formula, case, theory, remark, result
a-InZnO (In:Zn = 2:1), "O atom (bonded to 3 In and 1 Zn at 2.03 to 2.21 Å), quenched sample no. 3, free of defects", LAK on r2SCAN geometries, such values missed their lab check; a learned potential made the glass, nuclear quadrupole coupling constant C_Q of ¹⁷O -2.33 MHz
Zn2SnO4 (P4122) with 25% of the Sn sites occupied by Sb (3.1×10²¹ cm⁻³), "periodic dopants in charge state q = 0, undoped lattice parameters from r2SCAN, w/o SOC", HSE06 on r2SCAN geometries, not checked against measurements, height of the Fermi level above the conduction band bottom 1.881 eV
bare rutile GeO2(110), "etch step *Ge + *OH + HBr(g) → *Ge-Br + H2O(g) (HBr turning OH into H2O; once the site has reacted with 1 HBr), 1.07 nm² cell", HSE06-D3(BJ)//r2SCAN+rVV10, not checked against measurements; sensitive to the slab's thickness, reaction barrier measured from the adsorbed initial state 0.08 eV; TS energy relative to isolated reactants -0.54 eV; reverse barrier from the adsorbed products 0.26 eV
"hydroxylated anatase TiO2(001), with 4.7 terminal OH per nm²", "C atom (in C7H11NTi; bonded to 3 H and N; one of 2 alike) of the adsorbed product of the step O-H* + O-Ti(C5H5)(NMe2)2* → (O)2Ti(C5H5)(NMe2)* + HNMe2 (earlier: TiCp(NMe2)3 binds at O-H and loses NMe2 as HNMe2), coverage 0.78 per nm²", r2SCAN on r2SCAN+rVV10 geometries, the real surface's full reconstruction is left out; the product may have lower forms, "net Bader charge of the carbon atom in the ground state 0.35 e; net Bader charge of the core-ionized carbon atom, core-hole charge included -0.76 e; Bader electron gain ΔN of the adsorbate in response to core ionization (overestimates the transferred charge) 0.16; spread of the C 1s initial-state shifts across like atoms (highest minus lowest) 0.06 eV"